Computed values

Compound  Case  Method  Remark  Mean length of the stretching bonds [Å]
clean (2 × 1) Si(001) surface  band of the C-Si stretch of SiH3 bonded to C (mixed with the skeletal bend at C bonded to four Si; one mode per cell) at the reacting site after the step SiH4(g) → SiH3* + H* (at the two atoms of one dimer (bare Si and bare C)), 2.4 nm² cell  DFT (PBEsol)  another conformer than in r2SCAN+rVV10; the product may have lower forms  1.889